Calculated properties

| formula | space group | system | theory | remark | result | experiment |
|---|---|---|---|---|---|---|
| Sr2CoGe (strontium cobalt germanide) | R3m | -2% uniaxial strain along [0001] | SG4 | - | cell volume per atom 30 A^3/atom | - |
| Al5Ga3Sb4As4 | Cm | - | r²SCAN+D4 | - | theoretical band gap 0.4 eV | - |
| Bi2Si3O9 | P63/m | - | TASK | - | electron effective mass m* 0.88 m_0 | - |
| GdYP2 | R-3m | -1.2% biaxial strain in the (0001) plane | DFT (PBEsol) | - | out-of-plane strain normal to (0001) 0.977 % | - |
| HfFe2B2 | I4/mmm | +1.5% biaxial strain in the (001) plane | DFT-LDA | - | electronic density of states near the Fermi level (within about 0.4 eV) 0.759 states/eV per atom; maximum spin magnetic moment on a single atom 0.942 Bohr magnetons; E(ε) − E(0) 6.490 meV per atom; mean biaxial stress (tension positive) 6.739 GPa | - |
| Nb2W3Ni | C2 | at 8 GPa | PET-OMat-S (machine-learned potential) | - | cell volume per atom 16 A^3/atom | - |
| Fe-Zn-Ga compound Fe4ZnGa3 | R-3m | -2.4% uniaxial strain along [1-100], other dimensions held | HSE06 hybrid DFT | - | magnetization M 1.2 Bohr magnetons per atom | - |
| PbGe4O9 | C2 | +3.6% uniaxial strain along [100] | HSE06 hybrid DFT | - | theoretical lowest direct band-gap energy E_dir 5.347 eV | - |
| V-Rh-Ni compound V5Rh6Ni | Immm | -2% uniaxial strain along [100] | r2SCAN meta-GGA | - | cell volume per atom 13 A^3/atom | - |
| MgZn3Se3Te | Imm2 | - | PET-OMAD-S (machine-learned potential) | - | lowest optical phonon frequency at Γ (imaginary shown as negative) 40.89 cm^-1 | - |
| In2Te3 | Fmm2 | - | r²SCAN+D3(BJ) | - | volumetric mass density 6.333 g/cm^3; mean NN distance 2.923 angstrom; cell parameter a 4.256 angstrom; b-axis length 20.68 angstrom; c-axis lattice parameter 7.298 angstrom; mean distance d_avg of the 6 nearest atoms from the In site 3.011 angstrom | In2Te3 (sphalerite, F-43m): density = 5.8 g/cm³ (high-temperature form) |
| Al4C2SSe | I-4 | - | SOGGA | without LO-TO splitting | highest-frequency Γ mode without LO–TO splitting 764 cm^-1 | - |
| Zr-Pd-Au-In compound ZrPdAuIn | F-43m | - | DFT (PBEsol) | - | lowest optical phonon frequency at Γ (imaginary shown as negative) 84.59 cm^-1 | - |
| ZnCu4In | F-43m | - | DFT-LDA | - | electronic density of states near the Fermi level (within about 0.2 eV) 0.413 states/eV per atom | - |
| In3Al3N3P2As | P1 | on the lattice of Al3Ga3N3P2As | HSE06 hybrid DFT | - | theoretical lowest direct band-gap energy E_dir 0.574 eV | - |
| ZrTaGeSn | P3m1 | - | PET-MAD-S 1.6 (machine-learned potential) | without LO-TO splitting | highest-frequency Γ mode without LO–TO splitting 280 cm^-1 | - |
| FeAuSb4 | P2/m | -3% biaxial strain in the (001) plane | r2SCAN meta-GGA | - | cell volume per atom 22 A^3/atom | - |
| CoFe3PdNi3 | Imm2 | - | SevenNet-l3i5 (machine-learned potential) | - | lowest optical phonon frequency at Γ (imaginary shown as negative) 46.65 cm^-1 | - |
| Ti-Cu compound Ti3Cu4 | I4/mmm | -1.6% uniaxial strain along [001] | r2SCAN meta-GGA | - | mean lateral strain ε_lat 0.551 % | - |
| Hg4GeSTe4 | I4mm | on the lattice of Pb4GeSTe4 | r2SCAN meta-GGA | - | electronic density of states near the Fermi level (within about 0.2 eV) 0.474 states/eV per atom | - |
| Au2Rh2Pb4CN | I4/mmm | - | r2SCAN meta-GGA | - | volumetric mass density 11.56 g/cm^3; mean NN distance 2.405 angstrom; cell parameter a 7.388 angstrom; c-axis lattice parameter 7.657 angstrom; mean distance d_avg of the 2 nearest atoms from the Pb site 2.612 angstrom | - |
| LiCdInSe3 (lithium cadmium indium selenide) | Cm | - | r2SCAN meta-GGA | - | ΔE_f -0.9 eV/atom | - |
| Ru-Cu compound RuCu2 | P-3m1 | - | DFT (PBEsol) | - | ΔE_f 0.2 eV/atom | - |
| Al3InAs3P | Amm2 | +4.5% shear strain between [100] and [001] | revTPSS | - | photon energy at which the absorption coefficient reaches 10 μm⁻¹ 2.506 eV; spectral reflectance at 589 nm 33.37 %; n(589 nm) 3.723; extinction coefficient at 589 nm 0.204; n(193 nm) 1.239; extinction coefficient at 193 nm 2.627 | - |
| Cs2SiH6 | Fm-3m | +2% uniaxial strain along [001], other dimensions held | MS2 | doubtful | harmonic mean of the directional hole effective masses 2.134 m_0 | - |
| GeTeS4 | P2/m | on the lattice of SnTeS4 | r²SCAN+D3(BJ) | - | mean NN distance 2.493 angstrom; mean distance d_avg of the 6 nearest atoms from the Ge site 2.473 angstrom | - |
| NdRh6Ge4 | P-6m2 | - | LAK | 4f levels left out | theoretical band gap 0.0 eV | - |
| Cr-Ru compound Cr2Ru | P-3m1 | - | MACE-MPA-0 (machine-learned potential) | - | ΔE_f 0.1 eV/atom | - |
| Pd-Cu-Zn compound PdCu2Zn2 | R-3m | - | HSE06 hybrid DFT | - | bulk modulus B 122 GPa | - |
| W-V compound W4V3 | R-3m | - | SevenNet-0 (machine-learned potential) | - | Voigt–Reuss–Hill shear modulus 31.64 GPa; Young's modulus (Voigt–Reuss–Hill average) 91.41 GPa; C11 305.9 GPa; C12 253.1 GPa; C13 252.4 GPa; C33 340.5 GPa | - |
| MgC2 (magnesium carbide) | P42/mnm | +0.75% biaxial strain in the (110) plane | PET-MAD-S 1.6 (machine-learned potential) | - | cell volume per atom 13 A^3/atom | - |
| Ti2Te3 | R-3 | - | optB86b-vdW | - | theoretical band gap 0.0 eV | - |